DFT results

Crystal; Space group; Theory; MLIP molecular adsorption energy of NH3 (MLIP-relaxed structures) [eV]
(001)-oriented intermetallic LaZrSn surface; No. 139; PET-MAD; -0.56